First-principles data

formula  case  method  remark  energy relative to the antipolar Pbca film [meV per formula unit]
tetragonal (P42/nmc) ZrO2 with Y on 12.5% of the cation sites and compensating vacancies on 3.12% of the O sites  clamped to the polar phase's (111) plane at -2% biaxial strain, in its own lowest orientation, one quasi-random Zr28Y4O62 cell  r²SCAN  the same calculation in r2SCAN+rVV10 missed its lab check  -41.1